We ran DFT-r2SCAN on α-PbO2-type germanium dioxide ([010]–[100] shear strain: +4.5%) and found that its strain energy per atom is 10.22 meV/atom and its stress in shear is 7.917 GPa. We ran DFT-PBEsol on Bi4CdSr4Zn [Cm] (ε_biax = +3.6% in the (001) plane) and found that its strain energy per atom is 15.10 meV/atom and its half-trace of the in-plane stress tensor (compression negative) is 2.077 GPa.